r2SCAN run on Rb4Hf4Ge3O16 in R3m, (10-11) surface plane finished: surface energy σ = 0.57 J/m²
r2SCAN run on LaIr2B2 in Fddd, (110) surface finished: surface energy σ = 1.50 J/m²
r2SCAN run on ordered Cd0.5Zn0.5Al2O4 in F-43m, (100) surface plane (remark: may be polar) finished: surface energy σ = 1.95 J/m²
r2SCAN+U run on Cu2MgO4 in I41/amd, (001) surface plane finished: surface energy σ = 0.80 J/m²
r2SCAN+rVV10 run on Ti3Ru3As2P in P-62m, (21-31) surface plane finished: surface energy σ = 2.01 J/m²
r2SCAN run on YIrH6 in R-3m, (11-20) surface finished: surface energy σ = 0.36 J/m²
r2SCAN run on Al2Ti5Si2N10 in P-3m1, (0001) surface plane finished: surface energy σ = 0.06 J/m²
r2SCAN run on ordered Cd0.5Zn0.5GeAs0.5P1.5 in P1, (1-10) surface plane finished: surface energy σ = 0.75 J/m²
r2SCAN run on TiRu4BeSi2 in I41/amd, (103) surface finished: surface energy σ = 2.65 J/m²
r2SCAN run on LiPdAg6 in Fm-3m, (110) surface plane finished: surface energy σ = 1.09 J/m²
r2SCAN+rVV10 run on Cs2(NO3)Cl in Pnma, (001) surface finished: surface energy σ = 0.22 J/m²
r2SCAN run on CuAg2Ge2Si3P6 in I-42m, (101) surface plane (remark: may be polar) finished: surface energy σ = 0.98 J/m²
r2SCAN run on MgNb2Si2 in P4/mbm, (210) surface plane finished: surface energy σ = 1.89 J/m²
r2SCAN run on KTaO3 in Pm-3m, (211) surface finished: surface energy σ = 1.07 J/m²
r2SCAN run on Rb2HgZn2GeTe6 in C2/c, (110) surface plane finished: surface energy σ = 0.23 J/m²
r2SCAN run on Tl2BiSc5Te10 in C2/m, (20-1) surface plane finished: surface energy σ = 0.23 J/m²
r2SCAN+D4 run on ordered Sb2Te0.5S2.5 in Pmn21, (010) surface plane finished: surface energy σ = 0.14 J/m²
r2SCAN+rVV10 run on antiperovskite Ba3SnO in Pm-3m, (100) surface plane finished: surface energy σ = 0.77 J/m²
r2SCAN run on Na4ZnGa12P10 in I-43m, (111) surface plane (remark: may be polar) finished: surface energy σ = 0.88 J/m²
r2SCAN run on 24R-carborundum, (11-23) surface plane (remark: may be polar) finished: surface energy σ = 3.39 J/m² [experiment: SiC (hexagonal, P63mc): mean surface energy = 3 J/m²]
r2SCAN run on Ba2Pd in I41/amd, (001) surface plane finished: surface energy σ = 0.38 J/m²
r2SCAN run on LuMgGaO4 in R3m, (11-20) surface plane finished: surface energy σ = 1.30 J/m²
r2SCAN run on HfTaCo in P4/mbm, (110) surface plane, NSP calculation finished: surface energy σ = 2.47 J/m²
r2SCAN+rVV10 run on V3SbO10 in P4/n, (100) surface plane finished: surface energy σ = 0.71 J/m²